DFT results

The vacancy-Zr pair (V_O–Zr_Hf) in baddeleyite-type HfO2 (O site surrounded by 3 Hf atoms averaging 2.08 Å away, m_tot(q = +1) = 1 μB, m_tot(q = 0) = 0 μB, q = 0 not in its ground-state configuration) was studied in DFT-HSE06 (remark: the host also self-traps holes; such energies were too low in their lab check), where its photon energy of vertical emission on hole capture at charge 0, if radiative equals 3.07 eV and its optical ionization energy (vertical) for hole detrapping from charge +1 equals 5.08 eV.